monoclinic NiCoSe4 [C2/m, monoclinic]; r2SCAN+rVV10; hyperbolic window width: 0.00 eV; mean interband ε″ (800–2500 nm): 28
orthorhombic ScMoAl [Imma, orthorhombic]; r2SCAN; hyperbolic window width: 0.00 eV; mean interband ε″ (800–2500 nm): 39